DFT results

[r²SCAN+rVV10] gadolinium oxybromide [P4/nmm]: theoretical minimum direct band gap = 4.22 eV
[DFT-HSE06] SrB4N4Te [P21/m]: theoretical minimum direct band gap = 2.21 eV
[DFT-HSE06] KTaB2O6 [R-3]: theoretical minimum direct band gap = 5.16 eV
[DFT-HSE06] scandium gallium aluminum oxide (ScGa2AlO6) [R3]: theoretical minimum direct band gap = 6.06 eV, theoretical band gap with SOC = 5.98 eV
[DFT-r2SCAN] rubidium titanium oxide (Rb4TiO4) [C2/c]: theoretical minimum direct band gap = 3.46 eV
[r²SCAN+D4] titanium disulfide [P63mc]: theoretical minimum direct band gap = 0.61 eV
[DFT-HSE06] copper hafnium bromide (Cu2HfBr6) [C2/m]: theoretical minimum direct band gap = 3.25 eV
[DFT-HSE06] calcium mercury fluoride (CaHg2F6) [I4/mmm]: theoretical minimum direct band gap = 3.81 eV
[DFT-HSE06] Cd2As3Cl [C2/c]: theoretical minimum direct band gap = 1.98 eV
[DFT-HSE06] LiLaTe2 [R-3m]: theoretical minimum direct band gap = 2.63 eV
[DFT-r2SCAN] Ca2SiO4 [Fddd]: theoretical minimum direct band gap = 5.16 eV
[DFT-HSE06] BeCN2 [Cmc21]: theoretical minimum direct band gap = 3.37 eV
[DFT-HSE06] Hg2PCl2 [C2/m]: theoretical minimum direct band gap = 3.21 eV
[DFT-HSE06] Er2(C2O4)(HPO3)2·4H2O [P-1] (remark: 4f levels left out): theoretical minimum direct band gap = 5.67 eV
[DFT-HSE06] Cu2BaAsF [R-3m]: theoretical minimum direct band gap = 0.85 eV, mass per unit volume = 6.34 g/cm3
[HSE06+D3] Y2O2BrCl [P4mm]: theoretical minimum direct band gap = 6.07 eV, mass per unit volume = 5.17 g/cm3